We ran rev-vdW-DF2 on an ordered monolayer of the phosphonic acid C11H23O3P (R-PO(OH)2 → RPO3H* + ½ H2, R = undec-10-enyl) on clean Al(111) (coverage 4.15 molecules nm⁻², 2 per surface cell) (remark: this kind of calculation missed its lab check; such changes were mostly too negative; a thicker slab binds a little more weakly) and found that its Φ_coated − Φ_uncoated is -1.46 eV.
When an ordered monolayer of the silanetriol C8H20O3Si (O-H* + R-Si(OH)3 → O-Si(OH)2R* + H2O, R = octyl) on hydroxylated rutile SnO2(110), with 4.7 terminal OH and 4.7 bridging OH per nm² (coverage 3.11 molecules nm⁻², 2 per surface cell) is calculated with optB88-vdW on rev-vdW-DF2 geometries (remark: this kind of calculation missed its lab check; sensitive to the slab's thickness; such changes were mostly too negative; the silanes aren't cross-linked), the ΔWF upon coating (vacuum-level offset, band bending not included) is 0.22 eV.
When an ordered monolayer of the sulfonic acid C18H38O3S (R-SO3H → RSO3* + ½ H2, R = octadecyl) on clean TiN(100) (coverage 3.2 molecules nm⁻², 2 per surface cell) is calculated with r2SCAN+rVV10 on rev-vdW-DF2 geometries (remark: this kind of calculation missed its lab check; such changes were mostly too negative), the Φ_coated − Φ_uncoated is 0.67 eV.
We ran r2SCAN+rVV10 on rev-vdW-DF2 geometries on an ordered monolayer of the thiol C7H8S (R-SH → RS* + ½ H2, R = benzyl) on clean RuAl(110) (coverage 3.99 molecules nm⁻², 2 per surface cell) (remark: this kind of calculation missed its lab check; r2SCAN+rVV10's magnetism here may be an artefact; such changes were mostly too negative) and found that its Φ_coated − Φ_uncoated is -1.11 eV.
We ran BEEF-vdW on rev-vdW-DF2 geometries on an ordered monolayer of the phosphonic acid C4H11O3P (R-PO(OH)2 → RPO3H* + ½ H2, R = butyl) on clean Rh(111) (coverage 3.22 molecules nm⁻², 1 per surface cell) (remark: this kind of calculation missed its lab check; such changes were mostly too negative) and found that its Φ_coated − Φ_uncoated is -1.18 eV.
When an ordered monolayer of the carboxylic acid C5H10O2 (R-COOH → RCOO* + ½ H2, R = butyl) on clean Ta(110) (coverage 3.72 molecules nm⁻², 2 per surface cell) is calculated with optB88-vdW on rev-vdW-DF2 geometries (remark: this kind of calculation missed its lab check; such changes were mostly too negative; noisy by about 0.05 eV; a carboxylate has bent over, and binds through its carbon too), the Φ_coated − Φ_uncoated is -1.30 eV.
We ran optB88-vdW on rev-vdW-DF2 geometries on an ordered monolayer of the amine C12H27N (R-NH2 → RNH2*, R = dodecyl) on clean GaN(10-10) (coverage 3.04 molecules nm⁻², 1 per surface cell) (remark: this kind of calculation missed its lab check; such changes were mostly too negative; protons moved, so the layer isn't quite the equation's product) and found that its ΔWF upon coating (vacuum-level offset, band bending not included) is -0.74 eV.
When an ordered monolayer of the carboxylic acid C19H38O2 (R-COOH → RCOO* + ½ H2, R = octadecyl) on bare Pd(111) (3.81 molecules per nm², 1 per cell) is calculated with optB88-vdW on rev-vdW-DF2 geometries (remark: this kind of calculation missed its lab check; r2SCAN+rVV10's magnetism here may be an artefact; such changes were mostly too negative; noisy by about 0.05 eV), the Φ_coated − Φ_uncoated is -1.06 eV.